Simulation summary

La3CuHfS7 (space group P63) by DFT (PBEsol) → atomic volume 22.6 Å3/atom